DFT results

compound  space group  method  result  experiment
Al₂Ca₃P₄  C2/c  r²SCAN+rVV10  density 2.49 g/cm³; energy above competing phases -35 meV/atom; cohesive energy 4.34 eV/atom  density 2.474 g/cm³ (monoclinic, 200 K, calculated from X-ray cell)
LaIn3  Pm-3m  DFT (r2SCAN)  density 7.41 g/cm³; energy above competing phases 10 meV/atom; cohesive energy 3.37 eV/atom; states at Fermi level 0.58 per eV per atom  -
Nb₂Ca₂O₇  P1̄  DFT (r2SCAN)  density 3.86 g/cm³; energy above competing phases 62 meV/atom; cohesive energy 6.49 eV/atom  Nb2Ca2O7 (P21): density 4.39 g/cm³
AuRh₃Ca₂  R3̄m  DFT-PBEsol  density 9.06 g/cm³; energy above competing phases -3 meV/atom; states at Fermi level 0.75 per eV per atom  -
Ag₂CaSiSe₄  I222  r²SCAN+rVV10  density 5.23 g/cm³; energy above competing phases 42 meV/atom; cohesive energy 3.81 eV/atom  -
Pd₅ThLi₂  I4/mmm  DFT (r2SCAN)  density 10.25 g/cm³; energy above competing phases -10 meV/atom; cohesive energy 4.38 eV/atom; states at Fermi level 0.25 per eV per atom  -
PdY₂Sb₂  P6₃mc  DFT (r2SCAN)  density 6.86 g/cm³; energy above competing phases 47 meV/atom; cohesive energy 4.75 eV/atom; states at Fermi level 0.08 per eV per atom  -
LuMoO4  P-1  DFT (r2SCAN)  density 7.42 g/cm³; energy above competing phases 69 meV/atom; cohesive energy 6.38 eV/atom  -
Cd₂Tl₃Na₂Te₅  C2/m  r²SCAN+rVV10  density 6.62 g/cm³; energy above competing phases 59 meV/atom; cohesive energy 2.58 eV/atom; states at Fermi level 0.21 per eV per atom  -
ordered MgTe₀.₂₅Se₀.₇₅  P4̄3m  r²SCAN+rVV10  density 3.45 g/cm³; cohesive energy 3.56 eV/atom  -
half-Heusler SnNiTi  -  DFT (r2SCAN)  density 7.27 g/cm³; energy above competing phases -144 meV/atom; cohesive energy 4.78 eV/atom  density 7.14 g/cm³ (AgAsMg type, powder, X-ray density)
HfCu₃Te₄  P4̄3m  r²SCAN+rVV10  density 7.06 g/cm³; energy above competing phases 50 meV/atom; cohesive energy 4.01 eV/atom; states at Fermi level 0.68 per eV per atom  -
Zn3InO4  I-42m  DFT (r2SCAN)  density 5.95 g/cm³; energy above competing phases 128 meV/atom; cohesive energy 3.73 eV/atom; states at Fermi level 0.13 per eV per atom  -
InLa₃Te₆  P2₁/m  r²SCAN+rVV10  density 6.34 g/cm³; energy above competing phases 64 meV/atom; cohesive energy 4.50 eV/atom  -
Sc4Ni3Al16  P4/mmm  DFT (r2SCAN)  density 3.50 g/cm³; energy above competing phases 31 meV/atom; cohesive energy 4.31 eV/atom; states at Fermi level 0.23 per eV per atom  -
Pd₆SrP₂  Pa3̄  DFT (r2SCAN)  density 8.52 g/cm³; energy above competing phases -34 meV/atom; cohesive energy 4.42 eV/atom; states at Fermi level 0.37 per eV per atom  -
InNaGeSe₄  P2₁/c  r²SCAN+rVV10  density 4.24 g/cm³; energy above competing phases 53 meV/atom; cohesive energy 3.31 eV/atom  -
AlTl₂F₅  P4/mmm  r²SCAN+rVV10  density 6.23 g/cm³; energy above competing phases 25 meV/atom; cohesive energy 4.52 eV/atom  -
Sc₃S₄  R3m  vdW-DF-cx  density 3.15 g/cm³; energy above competing phases 110 meV/atom; states at Fermi level 0.27 per eV per atom  -
InZnBa  Pnma  DFT (r2SCAN)  density 6.06 g/cm³; energy above competing phases 45 meV/atom; cohesive energy 2.39 eV/atom; states at Fermi level 0.77 per eV per atom  -
PtLa₂Ge  P2₁/m  DFT (r2SCAN)  density 8.46 g/cm³; energy above competing phases 36 meV/atom; cohesive energy 5.45 eV/atom; states at Fermi level 0.30 per eV per atom  -
TiSn3O8  Immm  DFT (r2SCAN)  density 6.30 g/cm³; energy above competing phases 28 meV/atom; cohesive energy 5.31 eV/atom  -
K3In4Bi4  C2/m  r²SCAN+rVV10  density 5.88 g/cm³; cohesive energy 2.46 eV/atom; states at Fermi level 0.195 per eV per atom  -
Fe5Ni2  R-3m  DFT (r2SCAN)  density 8.19 g/cm³; energy above competing phases 50 meV/atom; cohesive energy 4.68 eV/atom; states at Fermi level 0.80 per eV per atom  -